| crystal | functional | remark | hopping rate per path in the second easiest direction at 25 °C [s⁻¹] | hopping rate per path in the second easiest direction at 100 °C [s⁻¹] | hopping rate per path in the second easiest direction at 250 °C [s⁻¹] | hopping rate per path in the second easiest direction at 400 °C [s⁻¹] |
|---|---|---|---|---|---|---|
| one Na adatom on the clean monoclinic ZrO2(-111) surface | transition-state theory on PBEsol with r2SCAN+rVV10's prefactor | the same calculation in r2SCAN+rVV10 missed its lab check on barriers | 35000 | 2e+06 | 1.9e+08 | 2.5e+09 |
| single Zn adatom on clean NiSi(010) (Pnma setting with b as the shortest axis) | transition-state theory on rev-vdW-DF2 with r2SCAN+rVV10's prefactor | the same calculation in r2SCAN+rVV10 missed its lab check on barriers; probably depends on the cell's size; the thin slab distorts; the surface is metastable, as it has a lower form | 0.032 | 21 | 35000 | 2.1e+06 |
| isolated In atom adsorbed on a bare, distorted cubic TaN(100) slab | transition-state theory on RPBE with rev-vdW-DF2's prefactor | the same calculation in r2SCAN+rVV10 missed its lab check on barriers; a soft, vacancy-free slab, unlike the real crystal | 1.8e+06 | 2.7e+07 | 6e+08 | 3.3e+09 |
| a single Pt adatom on bare RuO2(110) | transition-state theory on r2SCAN+rVV10 with rev-vdW-DF2's prefactor | this method missed its lab check on barriers; the slab's magnetism may be an artefact | 0.00019 | 0.33 | 1600 | 180000 |
| isolated Ga atom on 2×1-reconstructed Si(100) with each dimer atom capped by one H | transition-state theory on PBEsol with r2SCAN+rVV10's prefactor | the same calculation in r2SCAN+rVV10 missed its lab check on barriers | 720000 | 1.3e+07 | 3.7e+08 | 2.4e+09 |
| single Na adatom on clean AlN(10-10) | transition-state theory on r2SCAN+rVV10 | this method missed its lab check on barriers | 0.53 | 280 | 340000 | 1.8e+07 |
| F adatom on W(211) | transition-state theory on PBEsol | the same calculation in r2SCAN+rVV10 missed its lab check on barriers | 2.5e-12 | 2.1e-07 | 0.089 | 120 |
| a single C adatom on Mo(211) | transition-state theory on r2SCAN+rVV10 | this method missed its lab check on barriers; the slab's magnetism may be an artefact | 2.7e-05 | 0.086 | 830 | 130000 |
| O adatom on Cu(110) | transition-state theory on PBEsol with r2SCAN+rVV10's prefactor | the same calculation in r2SCAN+rVV10 missed its lab check on barriers | 450000 | 9.3e+06 | 2.9e+08 | 1.9e+09 |
| a single Ir adatom on Ir(110)-(1×2), with missing rows | transition-state theory on RPBE with r2SCAN+rVV10's prefactor | the same calculation in r2SCAN+rVV10 missed its lab check on barriers; the prefactor is assumed, and may be tenfold off | 1e-09 | 1.8e-05 | 1.2 | 590 |
| single Fe adatom on clean GaN(10-10) | transition-state theory on PBEsol with r2SCAN+rVV10's prefactor | the same calculation in r2SCAN+rVV10 missed its lab check on barriers; the adatom is metastable, as it's lower once it enters or rearranges the surface | 6.8e-11 | 2.8e-06 | 0.50 | 420 |
| V adatom on Ru(10-10) | transition-state theory on RPBE with PBEsol's prefactor | the same calculation in r2SCAN+rVV10 missed its lab check on barriers; the slab's magnetism may be an artefact | 0.15 | 63 | 62000 | 2.9e+06 |
| single Ni adatom on clean InP(110) | transition-state theory on PBEsol with r2SCAN+rVV10's prefactor | the same calculation in r2SCAN+rVV10 missed its lab check on barriers; the adatom is metastable, as it's lower once it enters or rearranges the surface; it lies within the top layers, so is no ordinary adatom | 2.5e-16 | 1e-10 | 0.00026 | 0.93 |
| a single Sb adatom on Rh(110) | transition-state theory on RPBE with PBEsol's prefactor | the same calculation in r2SCAN+rVV10 missed its lab check on barriers | 1.2e-09 | 2.1e-05 | 1.5 | 750 |
| a single Cl adatom on Al(110) | transition-state theory on PBEsol with r2SCAN+rVV10's prefactor | the same calculation in r2SCAN+rVV10 missed its lab check on barriers | 4e+07 | 3.2e+08 | 3.5e+09 | 1.3e+10 |
| single Ge adatom on Ge(100)-(2×1), with one H on each dimer atom | transition-state theory on HSE06//r2SCAN+rVV10 | the same calculation in r2SCAN+rVV10 missed its lab check on barriers; the prefactor is assumed, and may be tenfold off | 8.2e-13 | 1e-07 | 0.072 | 130 |